Computed values

Hf-Zn-In compound Hf2Zn3In in Fmmm, neutral indium-on-hafnium antisite (next to 2 Hf, 2 In and 10 Zn), 36 atoms per supercell / r2SCAN+rVV10+SOC / density of states within about 0.4 eV of the Fermi energy 0.414 states/eV per atom
D0c Pt3Al, copper-on-aluminum substitution, substitution level 1/8 / DFT (LDA) / density of states within about 0.4 eV of the Fermi energy 0.645 states/eV per atom
Heusler TiCo2Al in Fm-3m, Hf substituting for Co, 1 in 16 / DFT (LDA) / density of states within about 0.4 eV of the Fermi energy 0.848 states/eV per atom / spin polarisation of the electronic states near the Fermi level 6.49 % / net magnetic moment of the simulation cell (spin only) 5.175 Bohr magnetons / highest spin moment of any atom 0.452 Bohr magnetons
nickel silver copper oxide (NiAg2CuO4) in P2/m, neutral vacant nickel site, 32 atoms per supercell / WC / density of states within about 0.4 eV of the Fermi energy 0.607 states/eV per atom / net magnetic moment of the simulation cell (spin only) 0.005 Bohr magnetons / highest spin moment of any atom 0.001 Bohr magnetons
palladium carbide (Pd3C) in R-3c / r2SCAN+rVV10 / density of states within about 0.4 eV of the Fermi energy 0.386 states/eV per atom
1T-niobium diselenide, lead-on-niobium substitution, 25% Pb-doped / MN12-SX / density of states within about 0.4 eV of the Fermi energy 0.231 states/eV per atom
Sc2HfInC in P4/mmm, neutral In-on-Sc antisite, 30-atom cell / DFT-PBEsol / density of states within about 0.4 eV of the Fermi energy 0.409 states/eV per atom
BaOsFeO6 in P312, neutral O interstitial, 27-atom cell / r2SCAN+rVV10 / density of states within about 0.4 eV of the Fermi energy 0.321 states/eV per atom / spin polarisation of the electronic states near the Fermi level -44.17 % / net magnetic moment of the simulation cell (spin only) 7.979 Bohr magnetons / highest spin moment of any atom 1.550 Bohr magnetons
lanthanum palladium zinc germanide (LaPdZnGe2) in I-4m2, neutral lanthanum-on-palladium antisite, 25 atoms per supercell / optPBE-vdW (remark: doubtful: the average over energy may be far from the value at the Fermi level itself, and can even change the other way) / density of states within about 0.4 eV of the Fermi energy 0.367 states/eV per atom
LaIr2CoAl4 in R-3m, Fe substituting for Ir, 1 in 8 / DFT-HSE06 / density of states within about 0.4 eV of the Fermi energy 0.322 states/eV per atom
Pd-Ga-Al compound Pd4GaAl3 in R3, neutral interstitial nitrogen, 32 atoms per supercell / DFT-PBEsol / density of states within about 0.4 eV of the Fermi energy 0.232 states/eV per atom
Sc4CS3 in I4/mmm, chlorine-on-sulfur substitution (site 2 of 2), substitution level 1/12 / vdW-DF2 / density of states within about 0.4 eV of the Fermi energy 0.397 states/eV per atom
Sc2RhGa8 in Cmmm, Y substituting for Sc, 1 in 6 / DFT-r2SCAN / density of states within about 0.4 eV of the Fermi energy 0.305 states/eV per atom
Ta5B2P in Fmmm, hafnium-on-tantalum substitution (4-fold site), substitution level 1/20 / DFT-HSE06 / density of states within about 0.4 eV of the Fermi energy 0.151 states/eV per atom
hafnium nitride (Hf5N2) in P-1, titanium-on-hafnium substitution (site 3 of 3), substitution level 1/20 / r2SCAN+D3(BJ)-ATM+SOC / density of states within about 0.4 eV of the Fermi energy 0.527 states/eV per atom
Zr-Mo-Rh compound Zr2MoRh in P4/mmm, neutral zirconium-on-rhodium antisite, 32 atoms per supercell / HISS / density of states within about 0.4 eV of the Fermi energy 0.610 states/eV per atom
vanadium gold aluminum carbide (V4AuAlC2) in P-6m2, neutral gold-on-aluminum antisite, 32 atoms per supercell / DFT-PBEsol / density of states within about 0.4 eV of the Fermi energy 0.550 states/eV per atom
CaRh3Ga2 in P6/mmm, neutral Ga vacancy, 36-atom cell / r2SCAN+D3(BJ)-ATM / density of states within about 0.4 eV of the Fermi energy 0.566 states/eV per atom
Sr-La-Ag compound SrLa2Ag in P4mm, barium-on-strontium substitution, substitution level 1/8 / r2SCAN+SOC / density of states within about 0.4 eV of the Fermi energy 1.168 states/eV per atom
La-Sc-Al compound LaScAl4 in Pmma, gallium-on-aluminum substitution (site 1 of 3), substitution level 1/16 / DFT-PBEsol / density of states within about 0.4 eV of the Fermi energy 0.567 states/eV per atom
rubidium potassium gold bromide (RbKAuBr4) in Pmmm / rSCAN / density of states within about 0.4 eV of the Fermi energy 0.311 states/eV per atom
C54 titanium disilicide, rhodium-on-titanium substitution, 6.25% Rh-doped / SOGGA / density of states within about 0.4 eV of the Fermi energy 0.339 states/eV per atom
manganese zinc oxide (Mn2ZnO6) in P-31m / PBEsol+SOC / density of states within about 0.4 eV of the Fermi energy 0.448 states/eV per atom / highest spin moment of any atom 2.147 Bohr magnetons / max. abs. orbital moment on a single atom 0.019 Bohr magnetons
CuAl2-type iron digermanide / r2SCAN+rVV10 / density of states within about 0.4 eV of the Fermi energy 0.403 states/eV per atom / spin polarisation of the electronic states near the Fermi level -5.48 % / highest spin moment of any atom 1.859 Bohr magnetons; vs expt.: ordered moment 1 μB (for Fe, 4.2 K, approximate)